First-principles data

Task: estimate the r2SCAN result for W at the Σ9 (221)[1-10] symmetric tilt grain boundary in fcc Ir (substituting on the most compressed Ir site, one solute atom per 0.89 nm²) (remark: this method missed its lab check).
Answer: solute segregation energy, referenced to a substitutional site in bulk Ir (negative values favour segregation) 0.12 eV

Task: estimate the RPBE result for Co-doped Ir(111)/bcc Ta(110) coincidence interface (interfacial solute density of one atom per 0.77 nm², 6:5 surface cells in coincidence at 19.5°, tantalum layer strained by 0.8% and -1.3%) (remark: not checked against measurements; an idealized interface, with no sites tried inside the Ta).
Answer: lowest segregation energy, referenced to a substitutional site in bulk Ir (negative values favour segregation) -0.06 eV

Task: estimate the r2SCAN result for Mn at the Ir/TaN coincidence phase boundary, (111) plane of Ir against the N-terminated (0001) plane of WC-type TaN (areal solute density 1/1.02 nm⁻², commensurate 16:13 surface cells, θ = 13.9°, ε(TaN) = 2.7%, 2.7%) (remark: not checked against measurements; an idealized interface, with no sites tried inside the TaN).
Answer: lowest segregation energy, referenced to a substitutional site in bulk Ir (negative values favour segregation) -0.88 eV